DFT results

PBE0 run on N8 Si5 Sr2 (#31) finished: enthalpy of formation = -1.27 eV per atom